Compound  Space group  Case  Functional  Remark  Result  experiment
Ga3PAsSb  C222  -  MN15-L  -  calculated VBM–CBM gap 0.91 eV  -
Rb2CaThO4  P2/m, #10  +1.2% biaxial strain parallel to (010)  PET-OMat-S (machine-learned potential)  -  atomic volume 19.3 Å³ per atom  -
Ge5Pb3C6  Cm, #8  -  WC  -  density of states within about 0.4 eV of the Fermi energy 0.252 states/eV per atom  -
PdPtAu2Cu2In2  C222, #21  -  HISS  -  calculated VBM–CBM gap 0.00 eV  -
LaPtCu4  F-43m  -  r2SCAN+SOC  -  calculated VBM–CBM gap 0.00 eV  -
Lu2CN2O2  P-3m1  -  SevenNet-0 (machine-learned potential)  -  heat of formation -2.30 eV per atom  -
γ'-MoC  P63/mmc  at 8 GPa  DFT (PBEsol)  -  calculated VBM–CBM gap 0.00 eV  MoC (NaCl type, Fm-3m) at ambient pressure: band gap 0 eV (a metal, no gap)
GaAl2P2Sb  I-4m2, #119  2 GPa  DFT (PBEsol)  without LO-TO splitting  highest Γ-point phonon frequency 423 1/cm  -
HfPd6In  P4/mmm, #123  -  r2SCAN meta-GGA  -  heat of formation -0.73 eV per atom  -
MgLaPd2Ga  I-4m2, #119  -  rev-vdW-DF2  -  density of states within about 0.2 eV of the Fermi energy 0.573 states/eV per atom  -
SrSc2O4  P21/m  -  SevenNet-0 (machine-learned potential)  -  isotropic shear modulus μ (Hill approximation) 55.08 GPa; Hill-averaged Young's modulus 142.6 GPa; Poisson's ratio (Hill) 0.294; speed of sound (longitudinal, polycrystalline) 6.830 km/s; transverse sound velocity v_t of the polycrystalline aggregate 3.687 km/s; Debye temperature from elastic wave velocities 506.7 K  -
Al2SnTe  I-42d, #122  -  DFT (PBEsol)  -  calculated lowest direct band-gap energy E_dir 1.107 eV  -
ordered Cd0.5Zn0.5O  P63/mmc, #194  -  HSE06 hybrid DFT  -  heat of formation -1.03 eV per atom  -
LaFe2C2  I4/mmm, #139  -  HSE06 hybrid DFT  -  bulk elastic modulus 176 GPa  -
BeZn5S3Te3  P3m1, #156  -  r2SCAN meta-GGA  -  electron effective mass 0.19 m_e  -
Zn2Hg4Se5Te  P3m1, #156  +3% biaxial strain in (10-10), no Poisson relaxation  DFT (PBEsol)  -  energy relative to the unstrained structure 16.98 meV/atom; average in-plane stress (tensile positive) 3.097 GPa  -